Computed values

| Formula | Space group | Case | Functional | Remark | Isotropic ⁴³Ca hyperfine coupling a [MHz] | Axial ⁴³Ca hyperfine coupling b (A∥ = a + 2b) [MHz] |
|---|---|---|---|---|---|---|
| α-aluminum(III) oxide | R-3c | Ca–vacancy defect pair (CaAl–VO), charge 0, spin 1/2, about C1 symmetry, nucleus: Ca with 5 O at 2.09 to 2.44 Å, part of the defect, 3.03 Å from the atom with the most spin | r2SCAN on HSE06 geometries | the isotropic part lacks core polarization | -78.6 | -7.45 |
| alpha-gallium mononitride | - | Ca–Li defect pair (CaGa–LiGa), charge -2, spin 1/2, about Cs symmetry, nucleus: Ca with 5 N at 2.19 to 2.93 Å, part of the defect, 2.19 Å from the atom with the most spin | PBEsol on HSE06 geometries | the isotropic part lacks core polarization | -5.94 | -6.37 |
| m-hafnium(IV) oxide | - | Ca–F defect pair (CaHf–FO), charge 0, spin 1/2, on the O site with 3 Hf at a mean 2.08 Å, about C1 symmetry, nucleus: Ca with 1 F at 2.23 Å and 6 O at 2.25 to 2.38 Å, part of the defect, 2.35 Å from the atom with the most spin | HSE06 | this charge is never the stable one; the isotropic part lacks core polarization | -10.7 | -2.56 |
| wurtzite AlN | P63mc | Ca on Al's site next to Ga on Al's site, charge +1, spin 1, about C1 symmetry, nucleus: Ca with 5 N at 2.16 to 2.86 Å, part of the defect, 2.22 Å from the atom with the most spin | DD-PBE0 on HSE06 geometries | the isotropic part lacks core polarization | -21.7 | 3.45 |